| Crystal | Symmetry | Case | Theory | Remark | Result |
|---|---|---|---|---|---|
| RuTi | Pm-3m | vacancy-mediated migration of rhodium, on the Ru sublattice, in a pair with one Ru vacancy | r2SCAN meta-GGA | - | QTAIM (Bader) net atomic charge of Rh at the saddle point -1.58 e; transition-state rhodium magnetic moment 0 μB; relaxation volume at the saddle point 1.8 Å3; closest Rh-Ti contact in the saddle-point configuration 2.64 Å; closest Rh-Ru contact in the saddle-point configuration 3.03 Å |
| rhodium interstitial in amorphous Al2SiO5 | - | q = +1, mean over supercells | r2SCAN meta-GGA | a learned potential made the glass | Bader charge on the rhodium (Rh) atom before migration 0.59 e; total magnetization at the starting point of the migration path 1 μB; NN distance of Rh (initial state, IS, of the migration path) 2.17 Å; deformation energy of the glass, initial site of the hop 0.64 eV |
| rhodium interstitial in amorphous HfAl2O5 | - | charge state q = +3, lowest-energy site per supercell, averaged over supercells | r2SCAN meta-GGA | a learned potential made the glass | Bader charge of Rh 1.23 e; net spin moment 0.0 μB |
| bare Rh(111) surface | - | surface Rh atom (bonded to 9 Rh, and to C of the adsorbate; level with the adsorbate-free surface's top heavy atom; one of 6 alike) beside the adsorbed product of the step AlMe2* → AlMe* + Me* (earlier: AlMe3 monomer dissociates at its bond to Me), surface coverage 1.01 nm⁻² | r²SCAN on r²SCAN+rVV10 geometries | the product may have lower forms | Bader charge on Rh in the ground state 0.04 e; atoms-in-molecules (AIM) charge on Rh with the core vacancy present and its charge counted -0.07 e; spread of the Rh 3d5/2 initial-state shifts across like atoms (highest minus lowest) 0.07 eV |
| rhodium interstitial in amorphous SrTiO3 | - | charge state q = 0, lowest-energy site per supercell, averaged over supercells | r2SCAN meta-GGA | a learned potential made the glass | Bader charge of Rh 0.07 e; net spin moment 1 μB |
| rhodium interstitial in amorphous La2Si2O7 | - | q = 0, mean over supercells | r2SCAN meta-GGA | a learned potential made the glass | Bader net charge q_B of Rh at the top of the migration barrier 0.22 e; net spin moment at the migration saddle point 1 μB; shortest interatomic distance to Rh at the migration transition state 2.17 Å; network deformation energy of the glass in the activated state of the diffusion hop 1.12 eV |
| rhodium interstitial in amorphous TiO2 | - | q = +3, mean over supercells | r2SCAN meta-GGA | a learned potential made the glass | Bader charge on the rhodium (Rh) atom before migration 1.40 e; total magnetization at the starting point of the migration path 0.0 μB; NN distance of Rh (initial state, IS, of the migration path) 1.97 Å; deformation energy of the glass, initial site of the hop 3.58 eV |